DFT results

According to rVV10, TaPt₆Al in P4/mmm, tetragonal has a N(E) within ~0.4 eV of E_F of 0.330 states/eV per atom.

According to r2SCAN+D3(BJ), an Ag-for-Cu substitution in CaCu₂Si in P6₃/mmc, hexagonal (1 out of 16) (remark: doubtful) has a N(E) within ~0.4 eV of E_F of 0.312 states/eV per atom.

At the r2SCAN+D3(BJ) level, a W-for-Ti substitution in TiNb₂Ga₄ in I4/mmm, tetragonal (1 out of 4) shows a N(E) within ~0.4 eV of E_F of 0.433 states/eV per atom.

At the HSE06 level, a neutral Zr vacancy defect in ZrMoSi₄C₆ in Pmm2, orthorhombic (48-atom host supercell) shows a N(E) within ~0.4 eV of E_F of 0.137 states/eV per atom.

According to r2SCAN+SOC, La₄AgZn₃ in P4/mmm, tetragonal has a N(E) within ~0.4 eV of E_F of 0.922 states/eV per atom.

According to HSEsol, V₂Pd₅Au in I4/mmm, tetragonal (remark: not the ground state) has a N(E) within ~0.4 eV of E_F of 0.255 states/eV per atom, a spin polarization P close to the Fermi level of 24.50 % and a largest single-site spin moment (m_max) of 2.002 μ_B.

According to HSE06, Ti substituting for W in WCo2Al in P4/mmm (1 in 8) has a N(E) within ~0.4 eV of E_F of 0.286 states/eV per atom.

According to PBEsol, a B-for-N substitution in CaNiCN in P4/nmm, tetragonal (1 out of 8) has a N(E) within ~0.4 eV of E_F of 0.341 states/eV per atom.